DFT results

[RPBE on r2SCAN geometries] cubic AlMo3 (Pm-3n, #223), Cu-for-Mo substitution (remark: not checked against measurements): solution energy of Cu relative to bulk Cu and bulk Mo = 1.66 eV